## Si dangling bond (three O back bonds) near the SiO₂/Si(001) interface (model 2), 2.6 Å into the amorphous SiO2 from interface 1, total charge 0, reaction: Si-H + HCl → Si-Cl + H2
RPBE results
remark: one path at one site in one model; not checked against measurements
E(initial) w.r.t. isolated passivated site (q = 0) + gas-phase HCl: 0.59 eV
transition-state energy ETS referenced to the isolated neutral passivated dangling bond and HCl(g): 2.71 eV
energy of the reaction end point, taking the isolated charge-neutral passivated site plus HCl(g) as zero: 0.48 eV
asymptotic reaction energy (separated reactants to separated products): 0.27 eV